Computed values

GdOs3B2 (P6/mmm) by r2SCAN -> shear modulus 126 GPa, Young's modulus E 328 GPa
ScRu2Si2 (Pbcm) by r2SCAN -> shear modulus 103.9 GPa, Young's modulus E 265 GPa
CsNiInF6 (F-43m) by r2SCAN+U -> shear modulus 42.3 GPa, Young's modulus E 109 GPa
Rh8IrAg3Zn12 (Cmmm) by r2SCAN -> shear modulus 74 GPa, Young's modulus E 195 GPa
TmCrTeO6 (P-31c) by r2SCAN+rVV10 -> shear modulus 89 GPa, Young's modulus E 227 GPa
rock-salt NaCl (Fm-3m) by PBE -> shear modulus 14.3 GPa, Young's modulus E 36 GPa [lab value: shear modulus = 15 GPa (cubic, polycrystal, 293 K), Young's modulus = 42 GPa (single crystal, whisker, along its axis)]
orthorhombic Hf₂CN₄ (Immm, #71) by r2SCAN -> shear modulus 36 GPa, Young's modulus E 101 GPa
cubic NiMgCaH₄ (P2₁3, #198) by r2SCAN+rVV10 -> shear modulus 33 GPa, Young's modulus E 82 GPa
monoclinic NaInCr₂O₈·2H₂O (C2/m, #12) by r2SCAN -> shear modulus 21 GPa, Young's modulus E 54 GPa
orthorhombic Al₃Pt₅ (Pbam, #55) by PBE -> shear modulus 62.1 GPa, Young's modulus E 169 GPa
GdBeSi (I41md) by r2SCAN -> shear modulus 79.2 GPa, Young's modulus E 185 GPa
LaNi2B2C (I4/mmm) by r2SCAN -> shear modulus 70 GPa, Young's modulus E 184 GPa
tetragonal PtIrThSi₂ (P4/nmm, #129) by r2SCAN -> shear modulus 97 GPa, Young's modulus E 249 GPa
tetragonal CoCu₂SiS₄ (I4̄2m, #121) by PBE -> shear modulus 36 GPa, Young's modulus E 94 GPa
tetragonal Os₂U₂C (P4/mmm, #123), ISPIN = 1 by r2SCAN -> shear modulus 31.7 GPa, Young's modulus E 90.7 GPa
orthorhombic TiAsTe (Immm, #71) by r2SCAN -> shear modulus 70 GPa